wurtzite ZnO (P63mc), N on O's site next to a vacancy of Zn, charge 0, spin 1/2, about C1 symmetry, nucleus: Zn with 3 O at 1.96 to 1.99 Å and 1 N at 1.99 Å, 1.99 Å from the atom with the most spin
functional: PBEsol on HSE06 geometries
remark: this charge is never the stable one; the isotropic part lacks core polarization
isotropic ⁶⁷Zn hyperfine coupling a: -11.0 MHz
axial ⁶⁷Zn hyperfine coupling b (A∥ = a + 2b): 2.84 MHz

monoclinic InGaZnO4 (IGZO) (P2/m, monoclinic), (F(i)–Al(Ga)) defect complex, Ga and Zn ordered in rows, charge 0, spin 1/2, about C1 symmetry, nucleus: Zn with 5 O at 1.96 to 2.20 Å, 2.2 Å from the atom with the most spin
functional: HSE06
remark: the isotropic part lacks core polarization
isotropic ⁶⁷Zn hyperfine coupling a: -20.6 MHz
axial ⁶⁷Zn hyperfine coupling b (A∥ = a + 2b): 1.14 MHz